Formula  Space group  System  Functional  Remark  Result
K4RhO5  No. 79  Pd atom occupying a Rh lattice site, site fraction 1/4  GGA-PBEsol  doubtful: the moment doesn't fit the electron count, so bands are partly filled on this k-mesh  cell spin magnetic moment 10.9 μ_B; largest local spin magnetic moment μ_spin 1.172 μ_B
Ca6TiO8  No. 225  N atom occupying an O lattice site (5-fold site), dopant: N, 6.25%  MS-PBEl  -  cell spin magnetic moment 1 μ_B
Ge2As2Te5  No. 164  Nb atom occupying an As lattice site, site fraction 1/8  LDA  -  cell spin magnetic moment 1.931 μ_B; largest local spin magnetic moment μ_spin 1.024 μ_B
KNdW2O8  No. 12  neutral W-site vacancy (4-fold site), periodic cell with 24 atoms  TM  -  cell spin magnetic moment 6 μ_B; largest local spin magnetic moment μ_spin 2.804 μ_B
ThTa2O7  No. 2  neutral O-site vacancy (site 4 of 7), periodic cell with 40 atoms  r²SCAN  doubtful: the moment doesn't fit the electron count, so bands are partly filled on this k-mesh  cell spin magnetic moment 0.667 μ_B; largest local spin magnetic moment μ_spin 0.079 μ_B
Se2S  No. 4  As atom occupying a Se lattice site (site 2 of 2), site fraction 1/24  LDA  -  cell spin magnetic moment 1 μ_B; largest local spin magnetic moment μ_spin 0.613 μ_B
CsVP2S7  No. 5  neutral S-site vacancy (site 2 of 4), periodic cell with 33 atoms  GGA-PBEsol  -  cell spin magnetic moment 6 μ_B; largest local spin magnetic moment μ_spin 1.690 μ_B
KNaZn3O4  No. 8  neutral Zn-site vacancy (site 3 of 3), periodic cell with 27 atoms  GGA-PBEsol  -  cell spin magnetic moment 1.928 μ_B; largest local spin magnetic moment μ_spin 0.456 μ_B